ThNbC2 (R-3m)
functional: r2SCAN
net magnetic moment: 0.00 μB per atom